| Compound | Space group | Case | Functional | Ionisation energy [eV] |
|---|---|---|---|---|
| CuHg$_2$AlSe$_4$ | I$\bar{4}$ | (1 0 2)-oriented surface, outermost layer Se, subsurface CuHg$_2$AlSe$_2$, from the bulk band edges | r²SCAN+rVV10 | 5.3 |
| vacancy-ordered double perovskite Cs$_2$SnCl$_6$ | - | (1 1 0)-oriented surface, outermost layer 2 Cl, subsurface Cs$_2$SnCl$_2$, from the bulk band edges | DFT-HSE06 | 8.3 |
| Y$_3$Mn$_2$Sb$_3$O$_{14}$ | R$\bar{3}$m | (10$\bar{1}$4)-oriented surface, outermost layer half a plane of O, subsurface 3 O, from the bulk band edges | DFT-HSE06 | 6.5 |
| Zr$_6$O$_{11}$ | Pmm2 | (0 1 1)-oriented surface, outermost layer O, subsurface 2 Zr, from the bulk band edges | DFT-r2SCAN | 3.5 |